Calculated properties

According to DFT (PBEsol), HfWSn (I4/mmm) has an E<sub>form</sub> of -0.09 eV per atom.
At the r2SCAN meta-GGA level, cubic Al1 Ni1 P1 (F-43m, cubic) shows a density of states within about 0.2 eV of the Fermi energy of 0.148 states/eV per atom, a Drude plasma energy ħω_p averaged over directions of 2.638 eV and a (ρλ)_avg over directions of 37.41 10⁻¹⁶ Ω m².
At the vdW-DF-C09 level, cubic Hf1 Mg1 Ni4 (F-43m, cubic) shows a cell volume per atom of 12.8 A^3/atom.
At the vdW-DF level, rhombohedral S1 Sc4 Se3 Te2 (R3m, rhombohedral) shows a calculated lowest direct bandgap of 1.173 eV.
According to HSE06 hybrid DFT, rhombohedral Au1 Rh1 Se2 (R-3m, rhombohedral) has a calculated electronic band gap of 0.91 eV.
At the r2SCAN meta-GGA level, trigonal N2 Se1 Th2 (P-3m1, trigonal) (-2% uniaxial strain parallel to [1-100]) shows a calculated electronic band gap of 1.64 eV.
At the r2SCAN meta-GGA level, orthorhombic Ca1 Cd2 Te5 Zn2 (Imm2, orthorhombic) shows a harmonic average of the effective mass of holes over crystal directions of 0.672 m_e.
According to DFT-LDA, Sn2TiS3Se3 (P3m1) has a cell volume per atom of 21.8 A^3/atom.